Calculated properties

HSE03 gives SrNi (P63/mmc) an elastic stiffness constant C44 of 19.14 GPa, a Voigt-Reuss-Hill Poisson ratio ν_VRH of 0.287, a speed of sound (longitudinal, polycrystalline) of 3.742 km s⁻¹, a vt (polycrystal) of 2.045 km s⁻¹ and an elastic-constant Debye temperature TD of 231.7 K.
PET-OMAD-S (machine-learned potential) gives TiNbAu (No. 164) an elastic stiffness constant C44 of 48.48 GPa, a Voigt-Reuss-Hill Poisson ratio ν_VRH of 0.385, a speed of sound (longitudinal, polycrystalline) of 4.271 km s⁻¹, a vt (polycrystal) of 1.850 km s⁻¹ and an elastic-constant Debye temperature TD of 244.3 K.
SevenNet-0 (machine-learned potential) gives Co₂GaBiO₆ (No. 146) (remark: not the ground state) an elastic stiffness constant C44 of 47.99 GPa, a Voigt-Reuss-Hill Poisson ratio ν_VRH of 0.341, a speed of sound (longitudinal, polycrystalline) of 5.205 km s⁻¹, a vt (polycrystal) of 2.559 km s⁻¹ and an elastic-constant Debye temperature TD of 383.5 K.
DFT (PBEsol) predicts that Co₄Ti₃Al (No. 229) has an elastic stiffness constant C44 of 87.65 GPa, a largest local spin magnetic moment μ_spin of 0.559 μB, a Voigt-Reuss-Hill Poisson ratio ν_VRH of 0.324, a speed of sound (longitudinal, polycrystalline) of 6.435 km s⁻¹, a vt (polycrystal) of 3.283 km s⁻¹ and an elastic-constant Debye temperature TD of 473.9 K.
PET-MAD-S 1.6 (machine-learned potential) predicts that YGaAl₂N₄ (No. 111) has an elastic stiffness constant C44 of 92.73 GPa, a Voigt-Reuss-Hill Poisson ratio ν_VRH of 0.318, a speed of sound (longitudinal, polycrystalline) of 7.705 km s⁻¹, a vt (polycrystal) of 3.978 km s⁻¹ and an elastic-constant Debye temperature TD of 572.6 K.
SevenNet-l3i5 (machine-learned potential) predicts that Ta₂Co₃Cu (No. 166) has an elastic stiffness constant C44 of 48.97 GPa, a Voigt-Reuss-Hill Poisson ratio ν_VRH of 0.371, a speed of sound (longitudinal, polycrystalline) of 5.032 km s⁻¹, a vt (polycrystal) of 2.279 km s⁻¹ and an elastic-constant Debye temperature TD of 325.5 K.
MACE-MPA-0 (machine-learned potential) gives LaTiNi2Ge2 (P-3m1) an elastic stiffness constant C44 of 52.53 GPa, a Voigt-Reuss-Hill Poisson ratio ν_VRH of 0.288, a speed of sound (longitudinal, polycrystalline) of 5.090 km s⁻¹, a vt (polycrystal) of 2.776 km s⁻¹ and an elastic-constant Debye temperature TD of 354.2 K.
DFT (PBEsol) predicts that RbBaHgSb (F-43m) has an elastic stiffness constant C44 of 18.63 GPa, a Voigt-Reuss-Hill Poisson ratio ν_VRH of 0.244, a speed of sound (longitudinal, polycrystalline) of 2.667 km s⁻¹, a vt (polycrystal) of 1.551 km s⁻¹ and an elastic-constant Debye temperature TD of 155.5 K.
DFT (PBEsol) gives MgAg₂Se₄ (No. 88) an elastic stiffness constant C44 of 16.18 GPa, an ω_max(Γ) of the simulation cell of 248.2 cm-1, a Voigt-Reuss-Hill Poisson ratio ν_VRH of 0.375, a speed of sound (longitudinal, polycrystalline) of 3.526 km s⁻¹, a vt (polycrystal) of 1.575 km s⁻¹ and an elastic-constant Debye temperature TD of 189.7 K.
DFT (PBEsol) gives TiVMoCu (F-43m) an elastic stiffness constant C44 of 71.80 GPa, a direction-averaged Drude plasma frequency of 4.236 eV, a mean ρ0 × λ over crystal directions of 7.922 10⁻¹⁶ Ω m², a Voigt-Reuss-Hill Poisson ratio ν_VRH of 0.364, a speed of sound (longitudinal, polycrystalline) of 5.845 km s⁻¹ and a vt (polycrystal) of 2.700 km s⁻¹.
SevenNet-0+D3(BJ) (machine-learned potential) gives ZnAl2SnO6 (P-3m1) an elastic stiffness constant C44 of 35.18 GPa and a Voigt-Reuss-Hill Poisson ratio ν_VRH of 0.246.
MACE-MPA-0 (machine-learned potential) gives Sc₂SeO (No. 166) an elastic stiffness constant C44 of 67.54 GPa, a Voigt-Reuss-Hill Poisson ratio ν_VRH of 0.253, a speed of sound (longitudinal, polycrystalline) of 5.715 km s⁻¹, a vt (polycrystal) of 3.285 km s⁻¹ and an elastic-constant Debye temperature TD of 436.6 K.
PET-MAD-S 1.6 (machine-learned potential) gives Hf₄PtZn (No. 123) an elastic stiffness constant C44 of 79.35 GPa, a Voigt-Reuss-Hill Poisson ratio ν_VRH of 0.332, a speed of sound (longitudinal, polycrystalline) of 3.601 km s⁻¹, a vt (polycrystal) of 1.806 km s⁻¹ and an elastic-constant Debye temperature TD of 224.5 K.
DFT (PBEsol) predicts that HfPdCuGa (F-43m) has an elastic stiffness constant C44 of 50.89 GPa, a direction-averaged Drude plasma frequency of 4.160 eV, a mean ρ0 × λ over crystal directions of 15.71 10⁻¹⁶ Ω m² and a Voigt-Reuss-Hill Poisson ratio ν_VRH of 0.431.
SevenNet-l3i5+D3(BJ) (machine-learned potential) predicts that As2SSe2 (R-3m) has an elastic stiffness constant C44 of 35.68 GPa and a Voigt-Reuss-Hill Poisson ratio ν_VRH of 0.293.
MACE-MPA-0 (machine-learned potential) gives SrAgZnGa (No. 160) an elastic stiffness constant C44 of 15.73 GPa, a Voigt-Reuss-Hill Poisson ratio ν_VRH of 0.286, a speed of sound (longitudinal, polycrystalline) of 3.415 km s⁻¹, a vt (polycrystal) of 1.871 km s⁻¹ and an elastic-constant Debye temperature TD of 213.5 K.